{"formula": "CH3OH* → CH2OH* + H*, Ru(10-15), 1.2 chd nm⁻² precoverage", "case": "1.69 nm² cell, chd: 1,3-cyclohexadiene", "xc": "rev-vdW-DF2", "remark": "this method missed its lab check on clean surfaces' barriers; the clean surface's cell may differ in width", "TS energy shift, covered minus clean surface, gas-referenced [eV]": 0.29}
{"formula": "non-crystalline InGaZnO4 carrying 6.9 OH per nm² of surface", "case": "surface Zn atom (bonded to 4 O; 2.6 Å below the adsorbate-free surface's top heavy atom) beside the adsorbed product of the step O-GaEt2* + H2O → O-GaEt(OH)* + C2H6 (earlier: GaEt3 binds at O-H and loses Et as C2H6), adsorbed at a surface density of 0.86 × 10¹⁴ per cm²", "xc": "PBEsol ΔSCF on r2SCAN+rVV10 geometries", "remark": "its lab check passed, but had no case like this; one small patch, and a learned potential made the glass; the surface is metastable, as it has a lower form; the product may have lower forms", "Zn 2p3/2 CLS relative to the substrate component [eV]": 0.34}
{"formula": "anatase-type TiO2 with a clean exposed (101) plane", "case": "ordered monolayer of the carboxylic acid C7H5F9O2 (R-COOH → RCOO* + H*, R = 1H,1H,2H,2H-perfluorohexyl, H* on a surface anion), areal density 3.45 nm⁻², 2-molecule supercell", "xc": "rev-vdW-DF2", "remark": "this kind of calculation missed its lab check; such changes were mostly too negative", "ΔWF upon coating (vacuum-level offset, band bending not included) [eV]": 0.60}
{"formula": "bare Rh(111)", "case": "ordered monolayer of the phosphonic acid C11H25O3P (R-PO(OH)2 → RPO3H* + ½ H2, R = undecyl), 4.6 molecules per nm², 2 per cell", "xc": "rev-vdW-DF2", "remark": "this kind of calculation missed its lab check", "d_SAM (top uncoated-surface atom to top adsorbate atom, excl. H) [Å]": 14.8}
{"formula": "wurtzite GaN", "sg": "P6_3mc", "case": "La at the Ga position, q = +1, 1 unpaired spin", "xc": "PBEsol", "remark": "rough, as its electronic state depends on the k-points", "nearest-neighbor La–N distance [Å]": 2.26, "2nd to 3rd shortest La–N interatomic distance [Å]": 2.26, "La–N distance (4th nearest N atom) [Å]": 2.29}
{"formula": "the reaction HCHO* → HCO* + H* on Mo(110) precovered with 1.1 PhMe per nm²", "case": "1.75 nm² cell", "xc": "optB88-vdW//rev-vdW-DF2", "remark": "the same calculation in rev-vdW-DF2 missed its lab check on clean surfaces' barriers; any barrier to entering the layer is left out", "saddle-point energy with respect to the gaseous reactant [eV]": -1.93}
{"formula": "amorphous Si3N4 with 4.3 NH2/nm² and 4.3 NH/nm²", "case": "band of the symmetric N-C stretch of CH3 bonded to N (mixed with the rock of CH3 bonded to N; the higher in wavenumber of 2 such; 2 modes per cell) at the reacting site after the step N-H* + Hf(NMe2)4 → N-Hf(NMe2)3* + HNMe2, 1.2 nm² per periodic cell", "xc": "rev-vdW-DF2", "remark": "not checked against measurements; one small patch, and a learned potential made the glass; the product may have lower forms", "infrared band strength per cell for out-of-plane polarisation [km/mol]": 17}
{"formula": "amorphous indium gallium oxide with an atomic In:Ga ratio of 2:1", "case": "In atom (bonded to 5 O at 2.05 to 2.31 Å), pristine, quenched model 3", "xc": "r2SCAN", "remark": "such values missed their lab check, which had only other elements; a learned potential made the glass", "C_Q(¹¹⁵In) [MHz]": 124, "ηQ": 0.82}
{"formula": "Si–H bond cleavage in SiH(SiH3)(OH)-H (Si cluster model) by H2O in aqueous solution", "case": "microsolvated by 3 additional waters, in pure water, associative channel", "xc": "DLPNO-CCSD(T)/CBS//B3LYP-D4 plus ωB97M-V/SMD solvation", "remark": "this method missed its lab check; the change with temperature is unreliable", "log10 of the pseudo-first-order Eyring rate constant per bond in s⁻¹ at 80 °C in pure water": -5.5, "log10 of the pseudo-first-order Eyring rate constant per bond in s⁻¹ at 160 °C in pure water": -3.7}
{"formula": "Ti3SiC2", "sg": "P63/mmc", "case": "Mg on Ti's site, the lowest of the inequivalent sites", "xc": "optB86b-vdW on r2SCAN geometries", "remark": "not checked against measurements", "solution energy of Mg relative to bulk Mg and bulk Ti [eV]": 2.74}
{"formula": "amorphous In-Ga oxide (In:Ga = 1:2)", "case": "29 O atoms (those within 4 Å of the defect) at an O vacancy with two H 3.5 and 4.1 Å away (charge 0; as two H on metals; the missing O was bonded to 1 In and 2 Ga; the metals nearest to the vacant site are Ga at 2.0 Å, In at 2.0 Å, Ga at 2.3 Å, In at 3.0 Å and In at 3.5 Å)", "xc": "r2SCAN", "remark": "not checked against measurements; a learned potential made the glass", "average defect-induced change in the initial-state O 1s binding energy of the same atoms [eV]": 0.03}
{"formula": "antipolar orthorhombic (Pbca) ZrO2 doped with 6.25 cat.% Er, charge-compensated by oxygen vacancies on 1.56% of the O sites", "case": "epitaxial constraint: polar phase (001), biaxial strain 0%, orientation of lowest energy for this phase, 1 SQS, Zr30Er2O63", "xc": "HSE06 on r2SCAN+rVV10 geometries", "remark": "not checked against measurements; 4f levels left out", "calculated bandgap energy (counting any defect levels) [eV]": 4.92}
{"formula": "GeAsSe", "sg": "Pnna", "case": "interstitial Cl", "xc": "r2SCAN+rVV10", "remark": "this charge state isn't settled", "Bader charge of the Cl atom in charge state 0 [e]": -0.53, "Bader charge of the Cl atom in charge state -3 [e]": -0.70}
{"formula": "CaF2", "sg": "Fm-3m", "case": "O–vacancy defect pair (O_F–v_F), ground-state structure at each charge state q", "xc": "HSE06", "remark": "not checked against measurements", "E(+/0) - E_VBM [eV]": 3.72, "pressure coefficient of the (+1/0) transition level relative to the valence band maximum [meV/GPa]": -11, "shift per unit pressure of the (+1/0) trap depth measured from the conduction band edge, EC − ET [meV/GPa]": 87}
{"formula": "a-As2Se3", "case": "reaction Se-Se + H2O → Se-OH + H-Se of one molecule with one Se-Se bond, representative site, Se–Se bond 2.37 Å, attacked Se bound to 1 Se and 1 As, leaving Se bound to 1 Se and 1 As at 101° to the bond", "xc": "transition-state theory on r2SCAN+rVV10", "remark": "not checked against measurements; a learned potential made the glass; no tunnelling or back reaction", "log10 prefactor (s⁻¹, incl. ZPE term, 900 °C)": 12.6}
{"formula": "4H-SiC (P63mc) doped with 7.6×10²⁰ cm⁻³ Ti (1.56% of the Si sublattice)", "case": "periodic array of neutral dopants, site beside 4 C (quasi-cubic), at the undoped r2SCAN lattice, site symmetry 3m", "xc": "r2SCAN", "remark": "not checked against measurements; another form is close in energy, and other methods may prefer it", "lattice strain parallel to c on releasing the cell constraint [%]": 0.078, "fractional change in lattice spacing normal to c if the supercell were relaxed [%]": 0.165, "dopant lattice expansion coefficient β = (Δa/a)/N [Å3]": 1.80, "calculated lattice-strain contribution to the doping-induced band gap change [eV]": 0.005}
{"formula": "zinc-blende SiGe", "case": "Sb–vacancy defect pair (Sb_Si–v_Si), atomically ordered alloy, net magnetization 0 μB/cell (q = +1), 1 μB/cell (q = 0)", "xc": "HSE06", "remark": "the same atoms are lower as another defect; the spin is unsure; such energies were too low in their lab check", "vertical PL energy, conduction band electron captured by the defect at q = +1 [eV]": 0.71, "Franck-Condon photoionization energy for electron release from charge 0 [eV]": 0.95, "vertical optical emission energy, defect to valence band, charge 0 before capture [eV]": 0.14, "vertical photoionisation energy for hole release from charge state +1 [eV]": 0.38}
{"formula": "SiO2(101) (α-cristobalite, 4.9 single silanols/nm²)", "case": "band of the C-C stretch of CH bonded to two C and Ru (the lower in wavenumber of 2 such; one mode per cell) at the reacting site before the step O-Ru(C5H5)(CO)2* + H2O → O-Ru(OH)(CO)2* + CpH (earlier: RuCpEt(CO)2 binds at O-H and loses Et as C2H6), 1.6 nm² per periodic cell", "xc": "r2SCAN+rVV10", "remark": "not checked against measurements", "infrared band strength per cell for out-of-plane polarisation [km/mol]": 0.9}
{"formula": "GaAl3P4", "sg": "P-43m", "case": "Ir at the Al position, ordered phase of the alloy", "xc": "r2SCAN with HSE06 band edges", "remark": "spin-orbit coupling matters here, and is left out; less sure for a partly filled d or f shell", "E(2+/+) - E_VBM [eV]": 0.43, "E_CBM - E(2+/+) [eV]": 1.87, "E(+/0) - E_VBM [eV]": 1.02, "donor ionization energy (+/0) [eV]": 1.29, "acceptor ionization energy (0/-) [eV]": 1.56, "E_CBM - E(0/-) [eV]": 0.75}
{"formula": "amorphous gallium zinc oxide with an atomic Ga:Zn ratio of 5:1", "case": "Ga atom (bonded to 4 O; 2.09 Å from the defect) at an O vacancy with one H 4.0 Å away (charge +1; as H on metal; the missing O was bonded to 3 Ga; the metals nearest to the vacant site are Ga at 1.7 Å, Ga at 2.1 Å, Ga at 2.4 Å, Ga at 3.0 Å and Ga at 3.4 Å)", "xc": "LAK on r2SCAN geometries", "remark": "such values missed their lab check; a learned potential made the glass; includes a lasting rearrangement of the glass", "nuclear quadrupole coupling constant C_Q of ⁷¹Ga [MHz]": 17.1}
{"formula": "reactant complex of the gas-phase ligand exchange Mo((CH3)3CN)2Cl2 + Al(CH3)3 → Mo((CH3)3CN)2(CH3)Cl + Al(CH3)2Cl", "case": "calculated as a singlet", "xc": "r2SCAN-D4//ωB97X-D3(BJ)", "remark": "not checked against measurements", "relative enthalpy at 298 K (vs. separated reactants) [kJ mol⁻¹]": -81.7}
{"formula": "Ta", "sg": "Im-3m", "case": "substitutional Al on the Ta site at the 1/2⟨111⟩ screw dislocation, dislocation with b = 1/2⟨111⟩ lying along ⟨111⟩, defect–image distance 8.5 Å along the line", "xc": "PBEsol", "remark": "the same calculation in r2SCAN missed its lab check", "dislocation binding energy Eb (Eb > 0 means attraction) [eV]": 0.25}
{"formula": "H_i near the interfaces of the ZrO2/SiO2/Si(001) stack", "case": "0.7 Å into the amorphous SiO2 from interface 2, the first interface of SiO2 with ZrO2, bonded to 1 O at charge +1, bonded to 1 Zr at charge -1, Fermi level at the VBM of Si, against H2 molecules", "xc": "HSE06", "remark": "one site in one model; its depth differs with its charge; not checked against measurements", "defect formation energy in charge state -1 [eV]": 0.77}
{"formula": "diamond(100)-(2×1) with each dimer atom capped by one H", "case": "etch step (*C)2(*CH)CH + HF(g) → (*C)2(*CH)CF + H2(g) (HF replacing H), A_cell = 1.01 nm²", "xc": "r2SCAN+rVV10", "C-F distance at the transition state (a bond that the reaction forms) [Å]": 2.45, "H-H distance at the transition state (a bond that the reaction forms) [Å]": 0.85, "scissile F–H bond length in the transition structure [Å]": 1.37, "scissile C–H bond length in the transition structure [Å]": 2.33, "transition-state imaginary frequency ν‡ (lower limit) [cm-1]": 930}
{"formula": "zinc-blende InAs", "case": "Pb at the In position, q = +1, defect density 1×10²⁰ cm⁻³, without phonon-carrier scattering", "xc": "HSE06 (partly with r2SCAN force constants) + T-matrix and Boltzmann transport", "remark": "the same calculation in r2SCAN missed its lab check on dopants that give free carriers; the defect's scattering is probably a little low", "thermal conductivity (lattice part, 200 K) [W/(m·K)]": 27.3, "thermal conductivity (lattice part, 400 K) [W/(m·K)]": 14.3, "thermal conductivity (lattice part, 600 K) [W/(m·K)]": 9.40}
{"formula": "amorphous mixed oxide of indium, gallium and zinc in the atomic proportions 2:3:1", "case": "In atom (with a share of the trapped electrons; neighbours O at 2.10, 2.10 and 2.10 Å; nearest metal In at 2.83 Å; 2.84 Å from the defect) at interstitial H (charge -1; as a hydroxyl; nearest metals In at 2.6 Å, Ga at 2.6 Å, In at 2.7 Å, Ga at 2.8 Å and In at 2.8 Å)", "xc": "HSE06 ΔSCF on r2SCAN geometries", "remark": "not checked against measurements; a learned potential made the glass; metals trap two of the electrons, and in HSE06 such forms are almost never as stable as charge +1; includes a lasting rearrangement of the glass; without the cell's charged background, about 0.2 eV higher per unit of positive charge", "In 3d core-level binding energy shift relative to the In average in the defect-free film [eV]": -0.43}
{"formula": "aqueous oxidation of the Si-Si bond of SiH-Si under the dimer of a nine-atom cage cut from Si(100) and capped with H (a cluster model of silicon) by peracetic acid", "case": "stepwise oxidative pathway, 1 M etchant, 3 added explicit waters", "xc": "ωB97M-V/C-PCM//B3LYP-D4", "remark": "this method missed its lab check; the change with temperature is unreliable", "log10 of the Eyring rate constant per bond (s⁻¹) at 80 °C and 1 M etchant": -6.3}
{"formula": "polar Pca2₁ HfO2 containing Sc on 6.25% of cation sites together with compensating O-site vacancies on 1.56% of O sites", "case": "ε = -2% (biaxial), (111) film, Hf30Sc2O63 SQS supercell, uniform P reversal along the tetragonal-mediated path", "xc": "r2SCAN+rVV10", "remark": "this method missed its lab check; the tetragonal structure is no minimum here, so the path may pass by others; real films switch at far lower fields", "ideal coercive field from the steepest point of the switching energy profile, forward [MV/cm]": 14.3, "Ec,int from the path's maximum slope, backward direction [MV/cm]": 12.4}
{"formula": "TiAlN2", "sg": "I4_1/amd", "case": "chlorine trapped by the titanium vacancy", "xc": "r2SCAN", "remark": "not checked against measurements; the small cell strains the interstitial, raising its energy; the lone vacancy reconstructs, with one Al atom moved from its own site to a site of Ti", "log10 of the vacancy-to-host-atom ratio at which half of the chlorine is trapped at 100 °C": -22.6, "log10 of the vacancy-to-host-atom ratio at which half of the chlorine is trapped at 400 °C": -12.3, "log10 of the vacancy-to-host-atom ratio at which half of the chlorine is trapped at 800 °C": -7.6}
{"formula": "Cl at the coincidence interface of Ru(0001) with N-terminated WC-type TaN(0001)", "case": "one solute atom per 1.01 nm², matched at 16:13 surface cells, rotated by 13.9°, TaN strained by 2.2% and 2.2%", "xc": "RPBE", "remark": "the same calculation in r2SCAN missed its lab check; an idealized interface, with no sites tried inside the TaN; the fracture surfaces are metastable", "solute-induced change in the work of separation per solute atom in the Rice-Wang model, solute on the Ru side after fracture (negative = embrittling) [eV]": -3.86}
{"formula": "SiMe3Cl adsorbed on bare rutile GeO2(110)", "case": "coverage 0.93 per nm², reacted: split into SiC3H9 (on O) and Cl (on Ge), 1 Si-Cl bond opened", "xc": "rev-vdW-DF2//r2SCAN+rVV10", "remark": "not checked against measurements; depends on the slab's thickness; other products may be lower", "reactive adsorption energy from the gas (negative if exothermic) [eV]": -1.64}
{"formula": "near-interface V_O in a Hf0.5Zr0.5O2/SiO2/Si(001) heterostructure", "case": "depth 1.3 Å in a-SiO2 from interface 4, the lower face of Si(001), with 2 Si nearest neighbours", "xc": "r2SCAN", "remark": "one site in one model; shallow levels aren't counted", "Fermi-level-independent charge state within the band gap of Si [e]": 0.00}